First-principles data

clean Cu(110) single-crystal surface, ordered monolayer of the carboxylic acid C11H5F17O2 (R-COOH → RCOO* + ½ H2, R = 1H,1H,2H,2H-perfluorodecyl), 2.79 molecules per nm², 1 per cell by optB88-vdW on rev-vdW-DF2 geometries (remark: this kind of calculation missed its lab check; such changes were mostly too negative; noisy by about 0.05 eV; a thicker slab binds a little more weakly) => ΔΦ 0.84 eV
an extra Mo atom in amorphous GeS2, charge +1, mean over cells' lowest sites by r2SCAN (remark: this method missed its lab check; a learned potential made the glass; the guest binds to a flaw of the glass in some cells) => distance from Mo to its nearest neighbor 2.38 Å
amorphous HfO2 with 6.7 OH per nm², then modified (OH replaced by Cl: 5.0 per nm²), recoil ejection of HfCl from the surface, kick along the outward normal to the group HfCl as a whole, which has 3 Hf-O and 2 Hf-Cl bonds to the surface and whose Hf lies 2.36 Å below the highest atom, 1.19 nm² cell at 0 K by r2SCAN (remark: a learned potential made the glass) => average net atomic charge (Bader) per O atom bonded to it before the recoil is applied -1.28 e
clean Co(0001) single-crystal surface, ordered monolayer of the phosphonic acid C12H24F3O3P (R-PO(OH)2 → RPO3H* + ½ H2, R = 12,12,12-trifluorododecyl), 3.81 molecules per nm², 1 per cell by optB88-vdW on rev-vdW-DF2 geometries (remark: not checked against measurements; noisy by about 0.05 eV) => work function Φ of the uncoated substrate 5.23 eV
interstitial O at the coincidence interface of tetragonal MoSi2(110) with N-terminated TiN(111), one solute atom per 0.71 nm², matched at 4:9 surface cells, rotated by 0.1°, TiN strained by 0.9% and 0.6% by PBEsol (remark: the same calculation in r2SCAN missed its lab check; an idealized interface, with no sites tried inside the TiN; the fracture surfaces are metastable) => Rice-Wang strengthening energy per solute atom (positive = strengthening, negative = embrittling), solute remaining on the MoSi2 surface -2.17 eV
HfZrO4 (Pc), La on Zr's site next to W on Hf's site, polar orthorhombic phase, Hf and Zr in alternate (001) planes, charge -3, spin 1, about C1 symmetry, nucleus: W with 6 O at 2.07 to 2.29 Å and 1 Zr at 2.85 Å, part of the defect and with the most spin by PBEsol on HSE06 geometries (remark: transition-metal guests' couplings missed their lab check; much of the isotropic part may be the PAW potential's error; the PAW potential made test molecules' isotropic parts too large; the orbital term is left out, and may be large; the isotropic part lacks core polarization) => ¹⁸³W isotropic hyperfine coupling constant -82.6 MHz
wurtzite AlN, Al-site Sr (SrAl), charge +2, spin 3/2, about Cs symmetry, nucleus: N with 4 Al at 1.87 to 1.89 Å, 2.78 Å from the atom with the most spin by r2SCAN on HSE06 geometries (remark: the ground state is unsure) => ¹⁴N NQCC 0.32 MHz, spin density integrated over the atom's Voronoi cell 0.081 electrons
amorphous Ga-Zn oxide (Ga:Zn = 1:1), O atom (bonded to 3 Ga; 3.64 Å from the defect) at interstitial H (charge -1; as H on metal; nearest metals Zn at 1.6 Å, Zn at 2.0 Å, Zn at 3.2 Å, Ga at 3.2 Å and Zn at 3.5 Å) by HSE06 on r2SCAN geometries (remark: such values missed their lab check; a learned potential made the glass; usually not the lowest form at this charge) => ¹⁷O quadrupole coupling C_Q (eQV_zz/h) 5.83 MHz